Computed values

Formula & Case & Method & Remark & Result \\
\hline
(001)-oriented SrNbO3/P4mm-PbZr0.5Ti0.5O3/SrNbO3 heterostructure with NbO2-terminated electrodes under short-circuit boundary conditions & 17 cation planes thick, ending in PbO, ordered alloy, cubic perovskite SrNbO3 strained to fit the film, abrupt single-domain model & RPBE on r2SCAN+rVV10 geometries & the same calculation in r2SCAN+rVV10 missed its lab check; sensitive to spin; carriers spilled into the film in r2SCAN+rVV10, so barriers and fields reflect a pinned band edge, not the interface; includes any change in the interface's bonding & change in the electron barrier on polarization switching (pointing away from the electrode minus toward it) 0.49 eV \\
SiCl(ads) layer on C49-TiSi2(021) (Si-term., a < c < b) & 1.36 nm² cell & rev-vdW-DF2 & - & work function (0.7 per nm²) 5.01 eV; mean Bader charge per adsorbate (0.7 per nm²) -0.27 e; work function (3.7 per nm²) 5.20 eV; mean Bader charge per adsorbate (3.7 per nm²) -0.25 e; work function (7.4 per nm²) 5.45 eV; mean Bader charge per adsorbate (7.4 per nm²) -0.14 e \\
amorphous-phase ZrF4 & reaction Zr* + 4 F* + 2 Hacac(g) → Zr vacancy + ZrF2(acac)2(g) + 2 HF(g) at a top Zr atom (originally bonded to 6 F), 1.39 nm² cell & r2SCAN+rVV10 & this method missed its lab check on which materials etch; one site of one small amorphous model & overall reaction energy per atom removed 2.54 eV \\
gaseous Cr(acac)2 & name: bis(acetylacetonato)chromium & binary-encounter-Bethe (BEB) theory on Hartree-Fock orbitals with an ωB97M-V threshold & not checked against measurements; Hartree-Fock's electronic state may differ from DFT's & total electron-impact ionization cross section at 50 eV 27.4 Å²; total electron-impact ionization cross section at 70 eV 30.1 Å²; total electron-impact ionization cross section at 100 eV 30.2 Å²; total electron-impact ionization cross section at 200 eV 25.1 Å²; total electron-impact ionization cross section at 500 eV 15.3 Å²; total electron-impact ionization cross section at 1000 eV 9.46 Å² \\